Simulation summary

amorphous InGaZnO4 of low density (5.24 g/cm³), In atom (bonded to 4 O; to 5 O without the defect; 3.76 Å from the defect) at an O vacancy (charge +2; the missing O was bonded to 1 In, 1 Ga and 1 Zn; nearest metals In at 2.2 Å, Zn at 2.2 Å, Ga at 2.8 Å, Zn at 3.1 Å and In at 3.5 Å) by r²SCAN (remark: not checked against measurements; a learned potential made the glass; includes a lasting rearrangement of the glass; without the cell's charged background, about 0.2 eV higher per unit of positive charge; with the core hole its sign may differ) → initial-state In 1s core-level binding energy shift relative to the In average in the defect-free film 0.19 eV, ΔE$_{B}$(In 1s, initial state) with respect to the same site in the defect-free cell 0.16 eV